Within r2SCAN, an O atom (bonded to 2 Al at 1.81 to 1.84 Å and 1 Mo at 2.16 Å; 2.7 Å from the defect's centre; 1.9 Å into the amorphous Al2O3 from the electrode's outer plane) at interstitial O (1.1 Å outside the electrode's outer plane) in a stack of amorphous Al2O3 between Mo(110) electrodes with 6.2 more O per nm² (remark: one small model of the interface; the stack has a lower, rebuilt form) is found to have a Bader charge of O (ground state) of -1.55 e and a gain of electrons on the atom with a core hole (in the bands within about 1 eV of the Fermi level) of -0.01. Within HSE06-D3(BJ)//r²SCAN+rVV10, the reaction SiHCl* → SiCl* + H* (decomposition of an adsorbed fragment; the group's H moves to a surface Ge atom that is bonded to its site) bridging neighbouring atoms of two dimers in one row (Ge and Ge) on (001)-(2×1) surface of Si with a Ge surface layer one atom thick, clean away from the reaction site (2.36 nm² surface cell) (remark: r2SCAN+rVV10 missed its lab check on barriers; the reference surface relaxed to a lower form) is found to have an activation barrier of 1.03 eV. Within r²SCAN+rVV10, Br-for-NH2 exchanged AlN(10-10) at 6.5 per nm², with one NH2 on each top Al and one H on each top N before the exchange (0.93 nm² surface cell) (remark: from a provisional projection) is found to have a mean ICOHP of the intact back bonds to N before the modification (surface Al bonded to 1 Br of the added atoms) of -5.41 eV and a mean ICOHP of the intact back bonds to N after the modification (surface Al bonded to 1 Br of the added atoms) of -5.31 eV. Within HSE06 on r²SCAN geometries, a Zn atom (neighbours O at 1.91, 1.99 and 2.00 Å; H at 1.62 Å; nearest metal In at 3.01 Å; 1.62 Å from the defect) at an O vacancy with one H 3.9 Å away (charge -1; as H on metal; the missing O was bonded to 2 In and 1 Zn; the metals nearest to the vacant site are Ga at 1.1 Å, Zn at 1.8 Å, Zn at 2.0 Å, In at 3.3 Å and Zn at 3.4 Å) in amorphous multicomponent oxide with In, Ga and Zn cations in a mole ratio of 3:1:1 (remark: such values missed their lab check; a learned potential made the glass; it may ionize in a larger cell; metals trap two of the electrons, and in HSE06 such forms are almost never as stable as charge +1) is found to have a quadrupole coupling C_Q of ⁶⁷Zn of 16.1 MHz and a field-gradient asymmetry η of 0.50. non-polar orthorhombic (Pbcn) HfO2 with La on 6.25% of the cation sites and compensating vacancies on 1.56% of the O sites (clamped to the polar phase's (001) plane at -2% biaxial strain, in its own lowest orientation, one quasi-random Hf30La2O63 cell) was studied in PBEsol (remark: not checked against measurements), where its energy relative to the polar Pca21 film equals 42.1 meV per formula unit. Within r²SCAN-D4//ωB97X-D3(BJ), the gas-phase ligand exchange SiH2I2 + SnCl4 → SiHClI2 + SnHCl3 (remark: not checked against measurements) is found to have an activation enthalpy at 298 K (from separated reactants, singlet path) of 106.8 kJ/mol. Within HSE06 on r²SCAN geometries, an In atom (neighbours O at 2.13, 2.14, 2.19 and 2.22 Å; nearest metal Zn at 3.23 Å; 2.28 Å from the defect) with the most spin in its sphere at an O vacancy holding one H (charge 0; as H on metal; the missing O was bonded to 3 In and 1 Zn; nearest metals Zn at 2.3 Å, In at 2.3 Å, In at 2.3 Å, In at 2.6 Å and In at 3.0 Å) in amorphous multicomponent oxide with In, Ga and Zn cations in a mole ratio of 1:3:6 (remark: not checked against measurements; a learned potential made the glass; it may ionize in a larger cell; this method's Ga and In couplings were 30 to 70% too small in two measured radicals; the isotropic part lacks core polarization; this form is never the stable one in HSE06) is found to have an isotropic ¹¹⁵In hyperfine coupling of 5480 MHz, a principal ¹¹⁵In hyperfine value (smallest in size) of 5441 MHz, a principal ¹¹⁵In hyperfine value (middle in size) of 5446 MHz and a principal ¹¹⁵In hyperfine value (largest in size) of 5554 MHz. Within r2SCAN, a Si vacancy decorated with 4 H atoms near the interface of SiO2 on Si-strained Si0.75Ge0.25(001) (distance from interface 1 into the Si0.75Ge0.25: 3.5 Å) (remark: one site in one model; shallow levels aren't counted) is found to have a stable charge across the gap of Si0.75Ge0.25 of 0.00 e. Within HISS, the V_C–P_Si complex in 4H-SiC (C(k) and Si(k) sites, spin moment 0 μB in the +1 charge state and 1 μB in the 0 charge state, with the +1 state in a metastable geometry) (remark: the carrier changes its orbital on the way; from an extrapolated curve; such barriers missed their lab check, and real ones can be far lower) is found to have a classical capture barrier from the configuration-coordinate curves (electron capture at charge +1) of 0.19 eV. An O atom (neighbours Zn at 1.89 Å (which has 3 O), Zn at 2.06 Å (4 O), Zn at 2.06 Å (4 O), In at 2.25 Å (5 O); 1.57 Å from the defect) at an O vacancy (charge +2; the missing O was bonded to 1 In and 3 Zn; nearest metals Zn at 2.1 Å, Zn at 2.1 Å, In at 2.5 Å, Zn at 2.8 Å and In at 3.3 Å) in a-In-Zn-O (cation ratio In:Zn = 1:3) was studied in r²SCAN with a full core hole (remark: such values missed their lab check; a learned potential made the glass), where its shift of the onset of the O K-edge absorption (relative to the same atom without the defect) equals 0.27 eV and its shift of the centroid of the O K-edge absorption (relative to the same atom without the defect) equals 0.18 eV. The reaction Hf* + 4 F* + N2H4(g) → Hf vacancy + HfF4(N2H4)(g) at a top Hf atom (originally bonded to 6 F; already out on the surface, 6.3 Å from its lattice site) on fluorinated monoclinic HfO2(-111), with 18.3 F per nm² (in a rebuilt form of the surface, 1.31 nm² cell) was studied in RPBE//r²SCAN+rVV10 (remark: not checked against measurements; the surface has many rebuilt forms, and lower ones may exist; the surface is metastable, as it has a lower form), where its overall reaction energy per atom removed equals 0.23 eV. Within HISS, Ga_i in gallium phosphide (GaP) (spin state with total moment 1 μB for defect charge 0 and 0 μB for defect charge -1) (remark: one charge is never the lowest (negative U); such values missed their lab check) is found to have a relaxation energy (charge 0, from the geometry of charge -1) of 0.26 eV, a Huang Rhys factor (charge 0, from the geometry of charge -1) of 18, an effective phonon energy (charge 0, along the 0/-1 configuration coordinate) of 13 meV, a relaxation energy (charge -1, from the geometry of charge 0) of 0.35 eV, a Huang Rhys factor (charge -1, from the geometry of charge 0) of 20 and an effective phonon energy (charge -1, along the 0/-1 configuration coordinate) of 17 meV. Within r²SCAN-D4//ωB97X-D3(BJ), the gas-phase abstraction Ru(CH2CHCH2)2(cod) + CH3 → Ru(cyclo[CH2CH2CHCHCH2CHCHCH])(CH2CHCH2)2 + CH4 (cod: 1,5-cyclooctadiene) (remark: the same calculation in ωB97M-V missed its lab check on activation energies) is found to have an activation enthalpy at 298 K (from separated reactants, doublet path) of 16.6 kJ/mol. Within r²SCAN+rVV10, a short-circuited TiN(111)/Hf0.5Zr0.5O2(001)/TiN(111) capacitor with a polar Pca2_1 film and N-terminated electrodes (8 cation planes thick, ordered alloy, rock-salt TiN strained to fit the film, abrupt single-domain model, polarization counted from cubic fluorite, with 1/2 O added for each outermost cation at its top interface, polarized away from the top interface, at the interface that the polarization points toward) (remark: not checked against measurements; an electrode reconstructed; the film reconstructed here) is found to have an areal density of contacts from the film's O to the electrode's Ti of 1.3 per nm², a shortest length of contacts from the film's O to the electrode's Ti of 1.98 Å, a mean length of contacts from the film's O to the electrode's Ti of 1.98 Å, an areal density of contacts from the film's Hf to the electrode's N of 5.0 per nm², a shortest length of contacts from the film's Hf to the electrode's N of 2.28 Å and a mean length of contacts from the film's Hf to the electrode's N of 2.50 Å. The O_i–Y_Al complex in alpha-Al2O3 (R-3c, no. 167) (q = -1, S = 1/2, approximately C1 symmetry) was studied in r²SCAN on HSE06 geometries (remark: this charge is never the stable one), where its net spin on all the Al atoms equals -0.02 electrons, its net spin on all the O atoms equals 1.01 electrons and its net spin on all the Y atoms equals 0.01 electrons. Within r2SCAN, polar orthorhombic ZrO2 (space group 29) with cation-site Er at 6.25% and compensating O vacancies on 1.56% of the O sublattice (epitaxial constraint: polar phase (111), biaxial strain +2%, orientation of lowest energy for this phase, 1 SQS, Zr30Er2O63) (remark: not checked against measurements) is found to have an energy relative to the polar Pca21 film of 0.0 meV per formula unit. A Si atom (in Cl5Si2; bonded to 2 Cl and Si, and to F of the surface) of reacted Si2Cl6 (split into Cl5FSi2 (with F from the slab, on Hf) and Cl (on Hf)) on amorphous HfO2 with 6.7 F atoms/nm² (coverage = 0.84/nm2) was studied in r²SCAN on r²SCAN+rVV10 geometries (remark: one small patch, and a learned potential made the glass; the surface is metastable, as it has a lower form; other products may be lower), where its Bader charge of Si (ground state) equals 2.14 e, its Bader charge of Si (with the core hole, counting its charge) equals 1.67 e and its adsorbate's gain of Bader electrons with the core hole (which overstates the charge transfer) equals 0.20. Within r²SCAN+rVV10, Cr_Ge in ordered GeSe0.25S0.75 (P-1, no. 2) (chemically ordered alloy, 2i lattice site, coordination shell of 2 S and 1 Se with mean radius 2.48 Å) (remark: this charge state isn't settled) is found to have a distance from the Cr atom to its nearest neighbour, S (charge -2) of 2.46 Å and a displacement of the Cr atom from the lattice site (charge -2) of 0.86 Å. Within harmonic transition-state theory on rev-vdW-DF2, the reaction AlH2(EtCp)* → AlH2* + (EtCp)* on Al/Co-terminated CoAl(110) (remark: this method missed its lab check on barriers; an adsorbate's ring lies on the surface, and has nearly left its metal; the saddle has no imaginary mode on a rigid slab) is found to have a log10 of the forward rate constant in s⁻¹ (200 °C) of 6.7, a log10 of the forward rate constant in s⁻¹ (300 °C) of 7.8 and a log10 of the forward rate constant in s⁻¹ (400 °C) of 8.7. An O atom (bonded to 1 In, 1 Ga and 2 Zn; to 1 In, 1 Ga and 1 Zn without the defect; 3.56 Å from the defect) at interstitial H (charge -1; as H on metal; nearest metals Ga at 1.6 Å, In at 2.6 Å, Ga at 2.7 Å, Zn at 2.7 Å and Ga at 2.8 Å) in amorphous In-Ga-Zn oxide (In:Ga:Zn = 2:1:1) was studied in r2SCAN (remark: not checked against measurements; a learned potential made the glass; usually not the lowest form at this charge; without the cell's charged background, about 0.2 eV higher per unit of positive charge; with the core hole its sign may differ), where its initial-state O 1s binding-energy shift (relative to its element's mean in the defect-free film) equals -0.41 eV and its initial-state O 1s binding-energy shift (relative to the same atom without the defect) equals 0.04 eV. the reaction [Y(C2HO4)(H2O)6]²⁺ + H2O = [Y(C2O4)(H2O)7]⁺ + H⁺ in water (ligand, in any protonation state: oxalate) was studied in ωB97M-V/C-PCM//B3LYP-D4 with no outer waters and a literature proton hydration energy (remark: the same calculation in ωB97M-V/SMD missed its lab check), where its pKa at 25 °C equals -2.7. Ni_Si in Si (charge state -1, 1 unpaired electron, free-carrier scattering neglected, defect concentration 1 × 10²⁰ cm⁻³) was studied in HSE06 (partly with r²SCAN force constants) + T-matrix and Boltzmann transport (remark: the same calculation in r2SCAN missed its lab check on dopants that give free carriers; leaves out scattering by the defect's spin or reorientation; rough, as its electronic state depends on the k-points), where its mean phonon-defect scattering rate from the force-constant change alone (1 THz) equals 32 ns⁻¹, its mean phonon-defect scattering rate from the force-constant change alone (1.5 THz) equals 620 ns⁻¹, its mean phonon-defect scattering rate from the force-constant change alone (2 THz) equals 120 ns⁻¹, its mean phonon-defect scattering rate from the force-constant change alone (3 THz) equals 240 ns⁻¹, its mean phonon-defect scattering rate from the force-constant change alone (4 THz) equals 150 ns⁻¹ and its mean phonon-defect scattering rate from the force-constant change alone (6 THz) equals 110 ns⁻¹. Ca solute in Ta (Im-3m, no. 229) was studied in PBEsol on r²SCAN geometries (remark: the same calculation in r2SCAN missed its lab check on differences between solutes; may not be converged with the cell's size; this route is in doubt), where its equilibrium activation energy of diffusion by vacancies, from its most stable site equals 3.19 eV. aniline adsorbed on GaN(10-10), with one F on each top Ga and one H on each top N (non-dissociative adsorption, θ = 1.01 nm⁻²) was studied in RPBE-D3//r²SCAN+rVV10 (remark: not checked against measurements), where its adsorption energy (negative if bound) equals -0.82 eV.